Computed values

| Formula | Symmetry | Case | Functional | Remark | Result |
|---|---|---|---|---|---|
| C2H6 adsorbed on unsupported graphene | - | molecular adsorbate, areal density 0.77 nm⁻² | r2SCAN+rVV10 | - | deformation energy of the surface 0.00 eV; deformation energy of the adsorbate 0.00 eV; interaction energy of the deformed adsorbate and surface -0.20 eV; nonlocal dispersion term of the adsorption energy -0.13 eV |
| hydroxyl-covered wurtzite-type ZnO(0001) bearing 5.6 bridge-bonded OH groups per square nanometer | - | Sn atom (in C6H18N3Sn; bonded to 3 N, and to 2 O of the surface) of the adsorbed product of the step O-H* + Sn(NMe2)4 → O-Sn(NMe2)3* + HNMe2, at a coverage of 0.92/nm² | r2SCAN on r2SCAN+rVV10 geometries | the slab has an unscreened polarization field; the product may have lower forms | Bader charge of Sn (ground state) 2.27 e; Bader charge of Sn (with the core hole, counting its charge) 2.49 e; adsorbate's gain of Bader electrons with the core hole (which overstates the charge transfer) 0.35 |
| indium gallium zinc oxide | P2/m | Cr dopant on a Ga site, Ga and Zn ordered in rows, charge +2, spin 1/2, about Cs symmetry, nucleus: In with 6 O at 2.14 to 2.40 Å, 3.61 Å from the atom with the most spin | DD-PBE0 on HSE06 geometries | - | quadrupole coupling eQVzz/h of ¹¹⁵In 253 MHz; net spin on the atom (in its Voronoi cell) 0.000 electrons |
| free-standing (100) slab of monoclinic (P21/c) Hf0.5Zr0.5O2 with 6 cation layers | - | alternately stacked Hf and Zr planes, 2 Cl replacing one O at a coverage of 1 substitution(s) per 27 Å² cell on each face | one-shot HSE06 on r2SCAN+rVV10 orbitals and geometries | not checked against measurements; the k-mesh can miss a band edge | ionisation energy (mean of both faces) 8.70 eV; electron affinity (mean of both faces) 4.22 eV; calculated band gap (counting any surface states) 4.5 eV |
| CH3CH2CH2C(ads) on Mo3Si(110) with Si termination | - | - | r2SCAN+rVV10//rev-vdW-DF2 | the same calculation in rev-vdW-DF2 missed its lab check | formation energy (against CH4(g) and H2(g)) 3.33 eV |
| amorphous AlF3 | - | reaction Al(C2H5)* + 2 F* → Al vacancy + AlF2(C2H5)(g) at a top Al atom (originally bonded to 5 F), 1.39 nm² cell | r2SCAN+rVV10 | not checked against measurements; one site of one small amorphous model | desorption energy of the etch product 4.25 eV |
| H* + BF* → B* + HF* on Mo(110) | - | - | RPBE//rev-vdW-DF2 | not checked against measurements | reaction energy (each species adsorbed separately) 2.01 eV |
| amorphous mixed oxide of indium, gallium and zinc in the atomic proportions 3:1:1 | - | O atom (bonded to 2 In and 1 Ga; 3.11 Å from the defect) at interstitial H (charge -1; as H on metal; nearest metals In at 2.0 Å, In at 2.0 Å, In at 2.8 Å, In at 2.9 Å and In at 3.0 Å) | DFT-r2SCAN | not checked against measurements; a learned potential made the glass; usually not the lowest form at this charge; includes a lasting rearrangement of the glass; without the cell's charged background, about 0.2 eV higher per unit of positive charge; with the core hole its sign may differ | initial-state O 1s binding-energy shift (relative to its element's mean in the defect-free film) -0.58 eV; initial-state O 1s binding-energy shift (relative to the same atom without the defect) -0.13 eV |
| Ir/Cu(110) (single adatom) | - | - | transition-state theory on PBEsol with r2SCAN+rVV10's prefactor | the same calculation in r2SCAN+rVV10 missed its lab check on barriers; the adatom is metastable, as it's lower once it enters or rearranges the surface | rate per path of hopping in the easiest direction (25 °C) 1800 s⁻¹; rate per path of hopping in the easiest direction (100 °C) 120000 s⁻¹; rate per path of hopping in the easiest direction (250 °C) 1.4e+07 s⁻¹; rate per path of hopping in the easiest direction (400 °C) 2e+08 s⁻¹ |
| CaNi2As2 (calcium nickel arsenide) | I4/mmm | geometry optimized at the r²SCAN level | LAK + Boltzmann transport with a constant mean free path | not checked against measurements | transverse orbital magnetoresistance Δρ/ρ (averaged over three axes, with field times mean free path at 100 T nm) 0.73 %; transverse orbital magnetoresistance Δρ/ρ (averaged over three axes, with field times mean free path at 1000 T nm) 22 %; longitudinal orbital magnetoresistance Δρ/ρ (averaged over three axes, with field times mean free path at 100 T nm) 0.19 %; longitudinal orbital magnetoresistance Δρ/ρ (averaged over three axes, with field times mean free path at 1000 T nm) 7.1 % |
| CH on CO-precovered Rh(111) (6.0 CO/nm²) | - | supercell area of 1.01 nm² | rev-vdW-DF2 | - | net Bader charge on the adsorbate -0.21 e; work function change on adsorption -0.17 eV; highest harmonic wavenumber of the adsorbate 2973 cm-1 |
| gas-phase reaction BCpMe2 → BCpMe + Me | - | - | a collision-limit estimate on PBE0-D3(BJ) | not checked against measurements | log10 of an upper bound on the high-pressure rate constant in s⁻¹ (200 °C) -23.5; log10 of an upper bound on the high-pressure rate constant in s⁻¹ (300 °C) -16.2; log10 of an upper bound on the high-pressure rate constant in s⁻¹ (400 °C) -11.0 |
| gaseous Rh(cod)⁺ | - | singlet, cation of: (1,5-cyclooctadiene)rhodium | ωB97X-D3(BJ) | - | Hirshfeld charge on the Rh atom 0.54 e; Hirshfeld charge on the 1,5-cyclooctadiene ligand 0.46 e |
| rhodium aluminide | Pm-3m | N atoms randomly occupying interstitial sites, N_defects/N_sites = 6.1/100 | DFT-PBEsol | a cell changed shape, which a film might not allow; not fully relaxed | density 7.96 g/cm³; volume change from the perfect crystal with as many sites (uncertain by 0.5 points or more) 4.7 % |
| MoCl5 adsorbed on bare α-quartz SiO2(0001) with siloxane-bridge termination | - | molecular adsorbate, areal density 0.70 nm⁻² | ωB97M-V//r2SCAN+rVV10 | not checked against measurements | adsorption energy (negative if bound) -0.53 eV |
| AbA CaC AbA-stacked WSe2/MoSe2/WSe2 heterotrilayer | - | stacking written from the bottom layer up, anion sites capitalized, lattice mismatch fully accommodated by strain | optB86b-vdW | not checked against measurements | valence band maximum relative to the vacuum above -5.187 eV; conduction band minimum relative to the vacuum above -4.086 eV |
| pre-reaction complex of the gas-phase protolysis TiCl4 + CH3CH(CH3)OH → Ti(CH3CH(CH3)O)Cl3 + HCl | - | singlet state | PW6B95-D3(BJ)//ωB97X-D3(BJ) | not checked against measurements | enthalpy at 298 K relative to the separated reactants -53.6 kJ/mol |
| zinc-blende InP | F-43m | vacancy of In, net spin 1 μB at charge 0 and 2 μB at charge -1, in a metastable form at charge 0 | DD-r2SCAN | the same atoms are lower as another defect; may be a broken-symmetry spin state; the spin is unsure; such values missed their lab check | effective phonon energy (charge 0, along the 0/-1 configuration coordinate) 11 meV; relaxation energy (charge -1, from the geometry of charge 0) 0.32 eV; Huang Rhys factor (charge -1, from the geometry of charge 0) 25; effective phonon energy (charge -1, along the 0/-1 configuration coordinate) 12 meV; emission width at 0 K (electron capture at charge 0) 0.11 eV |
| S in place of one Co atom 3.0 Å below the Co/Si-terminated CoSi(100) surface | - | S relaxes off the site | rev-vdW-DF2 | - | height of S above the clean surface's top atoms -2.26 Å; displacement of S from the lattice site 0.81 Å; distance from S to the nearest Co 2.15 Å; distance from S to the nearest Si 2.26 Å; Bader charge of S -0.90 e; largest displacement of a host atom 0.68 Å |
| wurtzite AlN with Sc on 12.5% of the cation sites | - | stress-free, one quasi-random Al42Sc6N48 cell, single domain | r2SCAN+rVV10 | - | piezoelectric constant e33 1.84 C/m²; piezoelectric constant e31 -0.66 C/m²; piezoelectric constant e15 -0.30 C/m²; piezoelectric constant e31,f of a clamped film -1.39 C/m² |
| MoOCl3 + H2O → Mo(OH)2Cl3 (addition, gas phase) | - | - | PW6B95-D3(BJ)//ωB97X-D3(BJ) | not checked against measurements | activation enthalpy at 298 K (from separated reactants, doublet path) 75.0 kJ/mol |
| B-substituted wurtzite GaN (16.7% cation-site substitution) | - | (0001) film, equibiaxial strain +1%, one SQS realization, cell contents Ga40B8N48 | DFT-r2SCAN | not checked against measurements; linear only in small fields; linear only in small strains; functionals disagree widely | electromechanical coupling kt² 0.0 % |
| B2 LuIr | Pm-3m | geometry optimized at the r²SCAN level | LAK + Boltzmann transport with a constant mean free path | the same calculation in r2SCAN missed its lab check; the mean Hall coefficient's sign depends on the scattering that is assumed | apparent carrier density from the size of the mean Hall coefficient at 295 K 10.2 ×10²² cm⁻³; Hall mobility at 295 K per nm of mean free path 0.274 cm²/(V s) |
| titanium monoaluminide | P4/mmm | freestanding nanowire (growth direction [001], diameter 0.63 nm), indices of the four-atom cell, 8 atoms per repeat, as Al4Ti4 | DFT-r2SCAN | not checked against measurements; magnetic here, unlike the bulk, perhaps spuriously | excess energy over the bulk crystal (0 K) 1.302 eV/atom; excess energy per nominal surface area (0 K) 2.06 J/m² |